[HSE06] cobalt mononitride (F-43m), uniaxially strained by -1.5% along [110]: electronic DOS in a window of about ±0.2 eV centered on the Fermi energy = 0.589 states/eV per atom, average electron speed at the Fermi level = 5.803 10⁵ m/s, strain-induced change in total energy = -0.623 meV atom⁻¹, uniaxial tensile stress (negative in compression) = 0.422 GPa